Ni2Ag2Cu2Al9 (P3m1), neutral Ni vacancy (site 2 of 2), 45-atom cell by HSE06 -> electronic DOS in a window of about ±0.4 eV centered on the Fermi energy 0.196 states/eV per atom
NbPt9Zn2 (P4/mmm) by r2SCAN+SOC -> electronic DOS in a window of about ±0.4 eV centered on the Fermi energy 0.596 states/eV per atom
MnIr3Al2 (No. 123), neutral aluminum vacancy defect, 24-atom supercell, elemental reference states by LDA (remark: doubtful: it includes the strain energy of another functional's geometry) -> formation energy 4.0 eV
L21 ZrCu2In(110) slab, 6.7 Å thin film by HSE06 -> work function φ 4.4 eV
W5Ag2(100) slab (No. 12), 9.2 Å thin film by HSE12s (remark: doubtful: it includes the strain energy of another functional's geometry) -> surface energy γ 1.4 J/m^2
Y6As5S (No. 12), neutral yttrium vacancy defect (site 2 of 2), 36-atom host supercell by HSE06 -> electronic DOS in a window of about ±0.4 eV centered on the Fermi energy 0.087 states/eV per atom
α-SnO (P4/nmm), Mo substituting for Sn, 1 in 16 by r2SCAN -> electronic DOS in a window of about ±0.4 eV centered on the Fermi energy 0.078 states/eV per atom, spin polarization near E_F 72.18 %, cell spin magnetic moment 3.94 Bohr magnetons
Hf2Ti6C5 (Cm), neutral Hf vacancy (3-fold site), 26-atom cell, from the pure elements by r2SCAN+SOC (remark: doubtful: it includes the strain energy of another functional's geometry) -> formation energy 4.3 eV
Ga3N2As (P3m1), Si substituting for Ga (site 3 of 6), 1 in 18 by SOGGA -> electronic DOS in a window of about ±0.4 eV centered on the Fermi energy 0.174 states/eV per atom
ordered Cs0.5Rb0.5Au(010) slab (No. 38), 12.3 Å thin film by r2SCAN -> mean nearest-neighbour distance 3.159 Å, film thickness measured between the outermost atomic centers 9.940 Å, shortest interatomic contact 2.792 Å
TaNbPdS6 (No. 8) by TM (remark: doubtful: it includes the strain energy of another functional's geometry) -> formation enthalpy -0.9 eV atom⁻¹
Hf6TiN7 (No. 148), neutral nitrogen vacancy defect (next to 6 Hf), 28-atom host supercell by r2SCAN+SOC -> electronic DOS in a window of about ±0.4 eV centered on the Fermi energy 0.343 states/eV per atom
GaAl5P4As2 (P3m1), Si substituting for Ga, 1 in 4 by r2SCAN -> calculated widest band gap in the vicinity of the Fermi level 1.568 eV, calculated occupied-unoccupied gap 0.000 eV
Sr2ZnPAs (Cmc21), (100) surface, 8.4 Å film by PBEsol -> surface energy γ 0.9 J/m^2
MgZn2Se2Te (No. 156), neutral tellurium vacancy defect (next to 3 Mg and 1 Zn), 48-atom supercell, elemental reference states by PBEsol+D3 (remark: doubtful: it includes the strain energy of another functional's geometry) -> formation energy 3.0 eV
Sr2CaAg6(10-10) slab (No. 191), 21.2 Å thin film by AM05 -> work function φ 2.8 eV
Mn4Al3, (001)-oriented slab, roughly 10 Å in thickness, a {100} face of the cubic parent, outermost aluminum substituted with gallium by LDA (remark: doubtful) -> work function φ 4.1 eV
Hf2Zr6SiCN4 (No. 5) by PBEsol -> formation enthalpy -1.3 eV atom⁻¹
α-sodium monouranate(100) slab, 8.5 Å thin film by HISS+SOC -> calculated E_g^dir 4.266 eV
AgCu(101) slab (No. 129), 8.3 Å thin film by HSE06 -> electronic DOS in a window of about ±0.2 eV centered on the Fermi energy 0.238 states/eV per atom
Mg6ZnAl (C2/m), neutral Zn interstitial, 32-atom cell, from the pure elements by SCAN (remark: doubtful: it includes the strain energy of another functional's geometry) -> formation energy 0.7 eV
PdAl3 (No. 62), neutral palladium vacancy defect, 32-atom cell, Pd-rich growth conditions by optB88-vdW (remark: doubtful: it includes the strain energy of another functional's geometry) -> formation energy 2.1 eV
In6GaP5As2 (No. 8), neutral arsenic-on-phosphorus antisite defect (site 4 of 5), 42-atom supercell, elemental reference states by PBEsol -> formation energy 0.1 eV
Co2CuAl3 (No. 123) by HSE12s (remark: doubtful: the cells may be in different spin or electronic states, so their differences needn't come from the stated change) -> electronic DOS in a window of about ±0.2 eV centered on the Fermi energy 0.221 states/eV per atom
Pd5Au(100) slab (No. 12), 6.8 Å thin film by AM05 -> work function φ 5.2 eV
HfPt2S3Se3 (No. 8), ultrathin sheet, N = 3 layers by SCAN+rVV10 -> calculated E_g^dir 0.802 eV
PtAg3 (R-3m), (11-20) surface, 8.4 Å film by r2SCAN+SOC (remark: doubtful) -> electronic DOS in a window of about ±0.2 eV centered on the Fermi energy 0.392 states/eV per atom
Zr5TaN6 (No. 6), sulfur at the nitrogen position (next to 1 Ta and 5 Zr), 1 out of 12 by r2SCAN -> electronic DOS in a window of about ±0.4 eV centered on the Fermi energy 0.339 states/eV per atom
ordered In0.25Ga0.75Se0.75S0.25 (No. 160), cadmium at the gallium position (next to 1 Ga and 3 S), 1 out of 12 by N12 (remark: doubtful: it includes the strain energy of another functional's geometry) -> ΔE_sub 1.0 eV
Y2Sc2O (P4/mmm), Zr substituting for Sc (12-fold site), 1 in 12 by PBEsol -> electronic DOS in a window of about ±0.4 eV centered on the Fermi energy 1.081 states/eV per atom
Pt2InS3 (No. 164), cadmium at the indium position, x_Cd = 25% by HSE06 -> electronic DOS in a window of about ±0.4 eV centered on the Fermi energy 0.161 states/eV per atom
W6Ni7(10-11) slab (No. 166), 12.1 Å thin film by r2SCAN -> electronic DOS in a window of about ±0.2 eV centered on the Fermi energy 1.089 states/eV per atom